crystal; symmetry; system; functional; average nearest-neighbor distance [angstrom]; slab thickness between the outermost nuclei [angstrom]; minimum interatomic distance [angstrom]
monoclinic HgSn3SbP(010) slab; #11; t_film = 6.0 Å; DFT (PBEsol); 2.764; 4.954; 2.578
orthorhombic dicobalt germanide(100) slab; #62; t_film = 7.4 Å; r2SCAN meta-GGA; 2.357; 6.487; 2.305